Q: What does LAK ΔSCF on r²SCAN geometries give for an Al atom (bonded to 4 O at 1.79 to 1.82 Å; 2.7 Å into the amorphous Al2O3 from the electrode's outer plane) in a stack of amorphous Al2O3 layer between (001)-oriented TiN electrodes (remark: atoms' shifts narrowly missed their lab check; one small model of the interface; the stack has a lower, rebuilt form; the oxide's binding energies are probably too high)?
A: The binding energy of the aluminum 2p core level from the Fermi energy, calibrated using one experimental line is 76.22 eV.

Q: What does r²SCAN ΔSCF give for an added Al atom (bonded to 5 O at 1.85 to 1.95 Å; 2.3 Å into the amorphous HfO2 from the electrode's outer plane) at Al on N's site (2.3 Å into the amorphous HfO2 from the electrode's outer plane) in a stack of a-HfO2/a-SiO2 MIM structure (TiN(001) electrodes, added O dose of 1.7 × 10¹⁴ atoms/cm²) (remark: atoms' shifts narrowly missed their lab check; one small model of the interface; includes a wider rearrangement of the stack; atoms move off their sites; the oxide's binding energies are probably too high)?
A: The binding energy of the aluminum 2p core level from the Fermi energy, calibrated using one experimental line is 75.56 eV.